Relaxed structures from a DFT study of the reaction O-H* + SiH3(NiPr2) → O-SiH3* + HNiPr2 (first ligand exchange) on α-quartz SiO2(0001) with 9.7 geminal silanols per nm²

They can include metastable forms and reference structures, such as a clean host or a free molecule. Learned potentials proposed many of the starting structures, and made any amorphous part.

A slab (H30O84Si36), relaxed in r2SCAN+rVV10 with the first 56 atoms held:
150
Lattice="12.8783 0 0 -6.4392 11.153 0 0 0 27.5" pbc="T T F"
O 4.898 0.035 6
H 0.004 0.703 6.009
O 0.299 1.628 6
H 8.283 2.296 6.009
O 8.578 3.221 6
H 3.683 3.89 6.009
O 3.978 4.815 6
H -0.916 5.483 6.009
O -0.621 6.408 6
H 7.363 7.076 6.009
O 7.658 8.001 6
H 2.764 8.669 6.009
O 3.058 9.595 6
H -1.836 10.263 6.009
H 6.634 0.006 6.192
H 2.035 1.599 6.192
H 10.314 3.192 6.192
H 5.714 4.786 6.192
H 1.115 6.379 6.192
H -3.484 7.972 6.192
H 4.794 9.565 6.192
O 7.541 0.274 6.441
O 2.942 1.867 6.441
O -1.658 3.46 6.441
O 6.621 5.053 6.441
O 2.022 6.647 6.441
O -2.578 8.24 6.441
O 5.701 9.833 6.441
Si 4.106 0.968 7.098
Si -0.493 2.562 7.098
Si 7.786 4.155 7.098
Si 3.187 5.748 7.098
Si -1.413 7.341 7.098
Si 6.866 8.935 7.098
Si 2.267 10.528 7.098
O 9.677 0.513 7.697
O 5.077 2.107 7.697
O 0.478 3.7 7.697
O 8.757 5.293 7.697
O 4.157 6.887 7.697
O -0.442 8.48 7.697
O -5.042 10.073 7.697
O -0.869 1.538 8.291
O 7.41 3.131 8.291
O 2.81 4.724 8.291
O -1.789 6.317 8.291
O 6.49 7.911 8.291
O 1.891 9.504 8.291
O -2.709 11.097 8.291
Si 10.744 0.739 8.89
Si 6.144 2.333 8.89
Si 1.545 3.926 8.89
Si -3.054 5.519 8.89
Si 5.225 7.113 8.89
Si 0.625 8.706 8.89
Si -3.974 10.299 8.89
O 6.614 0.91 9.481
O 2.021 2.505 9.477
O 10.283 4.099 9.491
O 5.704 5.696 9.487
O 1.113 7.282 9.464
O -3.506 8.88 9.493
O 4.785 10.48 9.499
O 10.056 1.582 10.092
O 5.478 3.172 10.1
O 0.855 4.754 10.089
O 9.146 6.353 10.097
O 4.544 7.949 10.09
O -0.053 9.534 10.098
O -4.652 11.134 10.096
Si 1.751 1.477 10.693
Si 10.019 3.073 10.71
Si 5.437 4.668 10.705
Si 0.817 6.254 10.673
Si -3.784 7.845 10.703
Si 4.505 9.438 10.703
Si -0.094 11.032 10.696
O -0.648 6.486 11.307
O 4.891 0.083 11.368
O 0.3 1.686 11.37
O 8.591 3.3 11.432
O 3.978 4.881 11.368
O 7.638 8.041 11.373
O 3.045 9.643 11.36
O 7.491 0.117 11.811
O 2.895 1.72 11.808
O -1.701 3.312 11.814
O 6.576 4.914 11.828
O 1.937 6.475 11.812
O -2.654 8.076 11.839
O 5.638 9.659 11.839
Si 4.189 1.031 12.475
Si -0.405 2.629 12.477
Si 7.852 4.231 12.536
Si 3.247 5.811 12.47
Si -1.334 7.391 12.454
Si 6.929 8.958 12.501
Si 2.345 10.58 12.477
O 9.871 0.506 12.979
O 5.267 2.115 12.98
O 0.656 3.727 12.987
O 4.274 6.955 12.952
O -0.272 8.484 12.976
O -4.876 10.039 13.027
O 8.897 5.332 13.094
O -1.729 6.501 13.742
O 3.723 0.198 13.779
O -0.855 1.795 13.787
O 7.368 3.403 13.834
O 2.819 4.976 13.783
O 6.467 8.098 13.796
O 1.895 9.736 13.779
Si 10.778 0.884 14.269
Si 6.183 2.398 14.295
Si 1.582 4.064 14.276
Si -2.959 5.631 14.315
Si 5.145 7.296 14.268
Si 0.645 8.833 14.266
Si -3.946 10.439 14.292
O 7.051 1.14 14.851
O 2.315 2.801 14.967
O -2.276 4.352 15.022
O 5.596 5.958 15.04
O 1.395 7.585 14.973
O -3.166 9.219 15.014
O 5.083 10.806 15.005
H 6.629 0.311 15.149
H 10.2 3.462 15.139
H 8.877 1.581 15.213
H 1.901 1.939 15.167
H 0.994 6.715 15.172
H -3.546 8.35 15.245
O 4.258 8.264 15.246
H 4.663 9.936 15.179
O 1.564 0.178 15.302
O 9.833 1.784 15.257
H 4.28 3.018 15.298
H -0.278 4.738 15.32
O 0.671 4.953 15.307
H 3.304 8.063 15.263
H -1.227 9.56 15.271
O -0.265 9.72 15.293
H -5.831 11.143 15.28
O -3.696 6.599 15.418
O 5.24 3.022 15.452
H 8.701 6.178 16.136
H 7.206 4.651 16.535
Si 6.048 5.579 16.573
H 6.54 6.831 17.217
H 4.935 5.034 17.371

A slab (H30O84Si36), relaxed in r2SCAN+rVV10 with the first 56 atoms held:
150
Lattice="12.8783 0 0 -6.4392 11.153 0 0 0 27.5" pbc="T T F"
O 4.898 0.035 6
H 0.004 0.703 6.009
O 0.299 1.628 6
H 8.283 2.296 6.009
O 8.578 3.222 6
H 3.683 3.89 6.009
O 3.978 4.815 6
H -0.916 5.483 6.009
O -0.621 6.408 6
H 7.363 7.076 6.009
O 7.658 8.001 6
H 2.764 8.669 6.009
O 3.058 9.595 6
H -1.836 10.263 6.009
H 6.634 0.006 6.192
H 2.035 1.599 6.192
H 10.314 3.192 6.192
H 5.714 4.786 6.192
H 1.115 6.379 6.192
H -3.484 7.972 6.192
H 4.794 9.565 6.192
O 7.541 0.274 6.441
O 2.942 1.867 6.441
O -1.658 3.46 6.441
O 6.621 5.054 6.441
O 2.022 6.647 6.441
O -2.578 8.24 6.441
O 5.701 9.833 6.441
Si 4.106 0.968 7.098
Si -0.493 2.562 7.098
Si 7.786 4.155 7.098
Si 3.186 5.748 7.098
Si -1.413 7.342 7.098
Si 6.866 8.935 7.098
Si 2.267 10.528 7.098
O 9.677 0.514 7.697
O 5.077 2.107 7.697
O 0.478 3.7 7.697
O 8.757 5.293 7.697
O 4.157 6.887 7.697
O -0.442 8.48 7.697
O -5.042 10.073 7.697
O -0.869 1.538 8.291
O 7.41 3.131 8.291
O 2.81 4.724 8.291
O -1.789 6.317 8.291
O 6.49 7.911 8.291
O 1.891 9.504 8.291
O -2.709 11.097 8.291
Si 10.744 0.739 8.89
Si 6.144 2.333 8.89
Si 1.545 3.926 8.89
Si -3.054 5.519 8.89
Si 5.224 7.113 8.89
Si 0.625 8.706 8.89
Si -3.974 10.299 8.89
O 6.615 0.914 9.489
O 2.018 2.511 9.495
O 10.293 4.097 9.485
O 5.699 5.693 9.482
O 1.095 7.287 9.487
O -3.495 8.882 9.487
O 4.787 10.47 9.472
O 10.067 1.569 10.098
O 5.466 3.167 10.095
O 0.862 4.768 10.094
O 9.154 6.359 10.098
O 4.537 7.943 10.091
O -0.053 9.539 10.097
O -4.659 11.134 10.09
Si 1.74 1.471 10.702
Si 10.024 3.065 10.698
Si 5.429 4.662 10.695
Si 0.828 6.261 10.706
Si -3.764 7.854 10.704
Si 4.498 9.44 10.682
Si -0.103 11.033 10.7
O 3.037 9.665 11.33
O 4.88 0.082 11.366
O 0.282 1.678 11.365
O 8.569 3.264 11.37
O 3.978 4.868 11.372
O -0.606 6.491 11.412
O 7.659 8.068 11.372
O 7.469 0.113 11.832
O 2.875 1.696 11.832
O -1.713 3.306 11.818
O 6.573 4.9 11.812
O 1.981 6.497 11.817
O -2.624 8.096 11.826
O 5.624 9.666 11.817
Si 4.17 1.002 12.492
Si -0.417 2.617 12.481
Si 7.867 4.21 12.478
Si 3.274 5.809 12.482
Si -1.335 7.424 12.52
Si 6.937 9.008 12.474
Si 2.346 10.586 12.463
O 9.85 0.529 12.975
O 5.24 2.1 12.995
O 0.664 3.703 12.984
O 8.946 5.293 12.982
O 4.345 6.902 12.989
O -4.908 10.14 12.965
O -0.283 8.524 13.06
O 3.732 0.155 13.796
O -0.869 1.787 13.792
O 7.404 3.383 13.788
O 2.823 4.975 13.791
O -1.799 6.577 13.814
O 6.507 8.168 13.79
O 1.934 9.721 13.765
Si 10.759 0.88 14.272
Si 6.158 2.475 14.275
Si 1.578 4.061 14.274
Si -3.035 5.649 14.288
Si 5.265 7.256 14.277
Si 0.706 8.824 14.306
Si -3.988 10.437 14.273
O 6.916 1.228 14.983
O 2.321 2.82 14.994
O -2.269 4.402 14.981
O 6.006 5.997 14.976
O 1.428 7.547 14.988
O -3.357 9.14 14.973
O 5.056 10.783 14.985
H 1.02 6.667 15.14
H -3.782 8.28 15.141
H 6.518 0.357 15.152
H 1.919 1.941 15.167
H 10.198 3.537 15.181
H 5.586 5.136 15.172
H 4.651 9.914 15.175
H 0.607 0.034 15.292
O 1.56 0.231 15.273
H 8.88 1.589 15.266
O 9.835 1.777 15.282
H 4.283 3.171 15.283
O 5.239 3.364 15.293
H -0.305 4.774 15.266
O 0.651 4.964 15.277
H 7.934 6.283 15.274
O 8.885 6.494 15.307
H 3.393 7.926 15.298
O 4.343 8.139 15.3
O -0.105 9.698 15.416
H -1.442 7.968 16.788
Si -0.826 9.311 16.864
H -1.817 10.366 17.155
H 0.225 9.312 17.909

A slab (H30O84Si36), relaxed in r2SCAN+rVV10 with the first 56 atoms held:
150
Lattice="12.8783 0 0 -6.4392 11.153 0 0 0 27.5" pbc="T T F"
O 4.898 0.035 6
H 0.004 0.703 6.009
O 0.299 1.628 6
H 8.283 2.296 6.009
O 8.578 3.222 6
H 3.683 3.89 6.009
O 3.978 4.815 6
H -0.916 5.483 6.009
O -0.621 6.408 6
H 7.363 7.076 6.009
O 7.658 8.001 6
H 2.764 8.669 6.009
O 3.058 9.595 6
H -1.836 10.263 6.009
H 6.634 0.006 6.192
H 2.035 1.599 6.192
H 10.314 3.192 6.192
H 5.714 4.786 6.192
H 1.115 6.379 6.192
H -3.484 7.972 6.192
H 4.794 9.565 6.192
O 7.541 0.274 6.441
O 2.942 1.867 6.441
O -1.658 3.46 6.441
O 6.621 5.054 6.441
O 2.022 6.647 6.441
O -2.578 8.24 6.441
O 5.701 9.833 6.441
Si 4.106 0.968 7.098
Si -0.493 2.562 7.098
Si 7.786 4.155 7.098
Si 3.186 5.748 7.098
Si -1.413 7.342 7.098
Si 6.866 8.935 7.098
Si 2.267 10.528 7.098
O 9.677 0.514 7.697
O 5.077 2.107 7.697
O 0.478 3.7 7.697
O 8.757 5.293 7.697
O 4.157 6.887 7.697
O -0.442 8.48 7.697
O -5.042 10.073 7.697
O -0.869 1.538 8.291
O 7.41 3.131 8.291
O 2.81 4.724 8.291
O -1.789 6.317 8.291
O 6.49 7.911 8.291
O 1.891 9.504 8.291
O -2.709 11.097 8.291
Si 10.744 0.739 8.89
Si 6.144 2.333 8.89
Si 1.545 3.926 8.89
Si -3.054 5.519 8.89
Si 5.224 7.113 8.89
Si 0.625 8.706 8.89
Si -3.974 10.299 8.89
O 6.616 0.914 9.49
O 2.017 2.51 9.495
O 10.293 4.097 9.484
O 5.7 5.693 9.482
O 1.094 7.287 9.488
O -3.495 8.882 9.486
O 4.786 10.47 9.473
O 10.067 1.57 10.098
O 5.466 3.167 10.095
O 0.862 4.768 10.093
O 9.154 6.358 10.099
O 4.537 7.943 10.091
O -0.054 9.54 10.097
O -4.659 11.134 10.09
Si 1.739 1.471 10.702
Si 10.024 3.066 10.698
Si 5.428 4.662 10.695
Si 0.827 6.26 10.706
Si -3.765 7.854 10.703
Si 4.498 9.44 10.683
Si -0.103 11.033 10.7
O 3.037 9.664 11.331
O 4.879 0.084 11.364
O 0.281 1.677 11.365
O 8.568 3.266 11.369
O 3.977 4.87 11.37
O -0.61 6.489 11.409
O 7.658 8.067 11.372
O 7.468 0.112 11.834
O 2.873 1.697 11.832
O -1.713 3.306 11.818
O 6.571 4.899 11.814
O 1.977 6.496 11.818
O -2.625 8.097 11.826
O 5.623 9.666 11.818
Si 4.17 1.003 12.491
Si -0.417 2.616 12.481
Si 7.866 4.211 12.479
Si 3.273 5.809 12.482
Si -1.336 7.423 12.517
Si 6.937 9.006 12.474
Si 2.345 10.585 12.464
O 9.847 0.529 12.976
O 5.239 2.101 12.994
O 0.663 3.701 12.984
O 8.944 5.295 12.983
O 4.342 6.904 12.988
O -4.908 10.137 12.966
O -0.28 8.521 13.056
O 3.732 0.156 13.794
O -0.87 1.786 13.792
O 7.405 3.381 13.788
O 2.823 4.975 13.79
O -1.799 6.579 13.814
O 6.506 8.166 13.789
O 1.934 9.72 13.765
Si 10.758 0.88 14.272
Si 6.157 2.475 14.274
Si 1.578 4.061 14.274
Si -3.035 5.65 14.287
Si 5.263 7.254 14.276
Si 0.704 8.823 14.305
Si -3.989 10.44 14.273
O 6.909 1.227 14.985
O 2.318 2.821 14.998
O -2.267 4.402 14.978
O 6.002 5.994 14.974
O 1.422 7.548 14.993
O -3.361 9.146 14.98
O 5.056 10.782 14.983
H 6.513 0.353 15.145
H 1.016 6.666 15.141
H -3.784 8.284 15.144
H 1.918 1.94 15.166
H 10.2 3.539 15.182
H 5.584 5.131 15.167
H 4.652 9.913 15.174
H 0.607 0.041 15.29
O 1.559 0.239 15.268
H 8.881 1.588 15.269
O 9.835 1.775 15.284
H 4.284 3.174 15.284
O 5.239 3.369 15.289
H -0.305 4.776 15.265
O 0.651 4.968 15.275
H 7.936 6.284 15.276
O 8.887 6.494 15.309
H 3.395 7.928 15.303
O 4.344 8.14 15.3
O -0.112 9.7 15.408
H -1.456 7.995 16.806
Si -0.828 9.332 16.863
H -1.803 10.402 17.149
H 0.231 9.331 17.901
